DFT-r2SCAN predicts that the Fe-Pt-Al compound FePtAl (No. 63) has a C44 of 72.7 GPa, a C55 of 142 GPa and a C66 of 89.6 GPa.

r2SCAN+rVV10 gives C10H10Br8N2Sn (P-1) a C11 of 20.7 GPa, a C12 of 9.8 GPa, a C13 of 9.3 GPa, a C22 of 22.6 GPa, a C23 of 10.0 GPa and a C33 of 21.7 GPa.